Simulation summary

compound & symmetry & theory & remark & formation energy from the elements [eV atom⁻¹] \\
\hline
VNi2Al & Fm-3m & AM05 & - & -0.40 \\
C1 Hf2 S1 & R3m & r²SCAN & - & -1.51 \\
Zn3SnTe4 & I-42m & PET-OMAD-S (machine-learned potential) & - & -0.24 \\
Ge1 In2 S1 & I4̄2d & GGA-PBEsol & - & -0.21 \\
zirconium carbosulfide & R3m & r²SCAN & - & -1.57 \\
In1 P2 Sb2 Tl3 & C2 & r2SCAN+rVV10+SOC & - & 0.05 \\
Rb2LiAlF6 & Fm-3m & GGA-PBEsol & - & -3.21 \\
C2 Fe1 N2 S2 & C2/m & DFT-LDA & not the ground state; doubtful: it includes the strain energy of another functional's geometry & 0.19 \\
Pd1 Sn1 & Cmcm & SevenNet-l3i5 (machine-learned potential) & - & -0.47 \\
Mg2Hf4CN & P-3m1 & HSE & - & -0.72 \\
YNiGa2Al4 & P4/mmm & SCAN+rVV10 & - & -0.58 \\
Lu1 O4 Y1 & Cm & r²SCAN & - & -3.22 \\